Simulation summary

## Rb2ZrBr5Cl (I4mm)
MS1 results
mixing enthalpy with respect to Fm-3m Rb2ZrBr6 and Fm-3m Rb2ZrCl6: 1.450 meV/atom

## Rb2ZrBr3Cl3 (Fmm2)
LDA results
remark: doubtful: it includes the strain energy of another functional's geometry
mixing enthalpy with respect to Fm-3m Rb2ZrBr6 and Fm-3m Rb2ZrCl6: 4.052 meV/atom